crystal, symmetry, system, theory, result
epsilon-Co₃N, -, -, MS1, electronic DOS in a window of about ±0.4 eV centered on the Fermi energy 0.676 states/eV per atom; spin polarisation near the Fermi level -24.41 %; largest single-site spin moment (m_max) 1.130 μ_B
Ta₇NbN₄, "P3m1, #156", "Va_Ta⁰ (site 6 of 7), 48 atoms per supercell", DFT (PBEsol), electronic DOS in a window of about ±0.4 eV centered on the Fermi energy 0.408 states/eV per atom